Simulation summary

Task: estimate the DFT (PBE) result for Nb$_{5}$AuGaB in Fmmm, no. 69.
Answer: heat of formation -0.30 eV atom⁻¹

Task: estimate the r2SCAN+U result for MnF3 in Cmmm.
Answer: calculated density 3.08 g/cm^3, E$_{compound}$ − E$_{competing}$ phases 69 meV per atom and total density of states (TDOS) at E$_{F}$ 0.16 per eV per atom
As measured, MnF3 (triclinic, distorted rhombohedral, P-1) has a density of 3.66 g/cm³ (powder, X-ray diffraction).

Q: What does DFT (PBE) give for vacancy-ordered double perovskite rubidium hexachlorozirconate in Fm$\bar{3}$m, no. 225?
A: The calculated density is 2.75 g/cm^3, the E$_{compound}$ − E$_{competing}$ phases is -98 meV per atom and the energy of cohesion is 3.83 eV atom⁻¹.
As measured, it has a density of 2.94 g/cm³ (298 K).

Q: What does r2SCAN meta-GGA give for B$_{4}$P$_{2}$O$_{11}$ in C2, no. 5?
A: The heat of formation is -2.46 eV atom⁻¹.

Q: What does diffusion Monte Carlo on cohesion (with LDA's fixed nodes) give for cubic CsPbF3 in Pm-3m?
A: The diffusion Monte Carlo cohesive energy is 3.92 eV atom⁻¹.

Task: estimate the r2SCAN meta-GGA result for FeCo$_{4}$Ge$_{3}$ in Im$\bar{3}$m, no. 229.
Answer: calculated density 8.96 g/cm^3, energy of cohesion 4.46 eV atom⁻¹ and total density of states (TDOS) at E$_{F}$ 0.128 per eV per atom

Task: estimate the r2SCAN meta-GGA result for CsZr$_{2}$N$_{3}$ in I4/mmm, no. 139.
Answer: heat of formation -1.41 eV atom⁻¹

Q: What does r2SCAN+U give for Na2VIO7 in P-1?
A: The heat of formation is -1.53 eV atom⁻¹.